Simulation summary

According to r2SCAN, Mg2Co2O8H7 (space group Pm) has a volume of 7.7 Å³ per atom.

According to r2SCAN, Ga5Ag8Mg3 (space group I4/mmm) (ISPIN = 1) has a shear modulus of 15 GPa and a Young's modulus of 42 GPa.

At the r2SCAN level, GaTcGe (space group I4mm) shows a volume of 14.3 Å³ per atom.

At the r2SCAN+U level, Mn2Rb3As2F13 (space group C2/m) shows a density of 4.01 g/cm³ and an energy above competing phases of 27 meV/atom.